DFT results

RbInPH (P63mc, #186) / r²SCAN+D3(BJ) / mean high-frequency relative permittivity 5.866 / n_avg (long-wavelength limit, mean over directions) 2.422
FrAuSe (Cmcm, #63) / PBEsol / mean high-frequency relative permittivity 4.906 / n_avg (long-wavelength limit, mean over directions) 2.215
Ba4P2O (Cmce, #64) / r2SCAN (remark: doubtful) / mean high-frequency relative permittivity 6.989 / n_avg (long-wavelength limit, mean over directions) 2.644
AgPbTeF (P4/nmm), at 3 GPa / LDA / mean high-frequency relative permittivity 13.04 / n_avg (long-wavelength limit, mean over directions) 3.612
LaSbAs2O8 (I-4, #82) / PBEsol / mean high-frequency relative permittivity 5.148 / n_avg (long-wavelength limit, mean over directions) 2.269 / birefringence (n_e − n_o) -0.025
Ag2SnGeBr6 (R3) / r2SCAN (remark: doubtful: this method may have relaxed the cell to another structure than the given one) / mean high-frequency relative permittivity 4.312
magnesium germanium diphosphide (I-42d, #122) / r²SCAN+D3(BJ) / mean high-frequency relative permittivity 8.338 / n_avg (long-wavelength limit, mean over directions) 2.888
Ac2SeSCl2 (P-4m2) / PBEsol / mean high-frequency relative permittivity 5.024 / n_avg (long-wavelength limit, mean over directions) 2.241 / birefringence (n_e − n_o) 0.001
Ca2ZrSnN4 (P2/m) / PBEsol (remark: doubtful) / mean high-frequency relative permittivity 8.826 / n_avg (long-wavelength limit, mean over directions) 2.971
Mg2ScNbO6 (R3, #146) / r²SCAN+D3(BJ) / mean high-frequency relative permittivity 4.196 / n_avg (long-wavelength limit, mean over directions) 2.048 / birefringence (n_e − n_o) -0.041
Rb2As2Cl3F5 (P1, #1) / r2SCAN / mean high-frequency relative permittivity 2.342 / n_avg (long-wavelength limit, mean over directions) 1.530
LiCd2AlSe4 (I-4, #82), under 8 GPa / HLE16 / mean high-frequency relative permittivity 4.671 / n_avg (long-wavelength limit, mean over directions) 2.161 / birefringence (n_e − n_o) -0.033
Cd2SrWO6 (C2/m, #12) / r2SCAN / mean high-frequency relative permittivity 4.852 / n_avg (long-wavelength limit, mean over directions) 2.203
BeCd3S4 (P-43m, #215) / PBEsol+D3(BJ) / mean high-frequency relative permittivity 6.135 / n_avg (long-wavelength limit, mean over directions) 2.477 / birefringence (n_e − n_o) 0.000
MgAs2O4 (C2/m) / r2SCAN / mean high-frequency relative permittivity 3.349 / n_avg (long-wavelength limit, mean over directions) 1.830
wurtzite-kesterite Ag2ZnSiS4 / AK13 / mean high-frequency relative permittivity 5.059 / n_avg (long-wavelength limit, mean over directions) 2.249